Calculated properties

Si dangling bond with mixed Ge/O/Si backbonding near the interface of a HfO2/SiO2 stack on Si0.75Ge0.25(001) pseudomorphic to Si (0.6 Å into the Si0.75Ge0.25 from interface 1, the upper (001) face of Si0.75Ge0.25 against SiO2, total charge 0, reaction: Si-F + H2O → Si-OH + HF) was studied in HISS (remark: one path at one site in one model; more than one step, with one saddle converged; not checked against measurements), where its energy of the transition state relative to the neutral passivated site alone and H2O in the gas equals 1.83 eV.
Within HSE06 hybrid DFT, threefold-coordinated Si atom bonded to two Si and one O, close to the interface of HfO2/SiO2 on Si(001) (0.6 Å into the Si from interface 1, the upper (001) face of Si against SiO2, total charge 0, reaction: Si-H + H2O → Si-OH + H2) (remark: one path at one site in one model; not checked against measurements) is found to have an energy of the transition state relative to the neutral passivated site alone and H2O in the gas of 1.88 eV.
A Si dangling bond (backed by two Si and one Ge, a centre of the Pb family) near the interface of SiO2 on Si0.75Ge0.25(001) with the in-plane lattice parameter of the Si0.75Ge0.25 fixed to that of Si (0.9 Å into the Si0.75Ge0.25 from interface 1, total charge 0, reaction: Si-H + H2O → Si-OH + H2) was studied in HSE06 hybrid DFT (remark: one path at one site in one model; an end point may not be fully relaxed; not checked against measurements), where its energy of the transition state relative to the neutral passivated site alone and H2O in the gas equals 1.65 eV and its energy of the final state relative to the neutral passivated site alone and H2O in the gas equals -0.14 eV.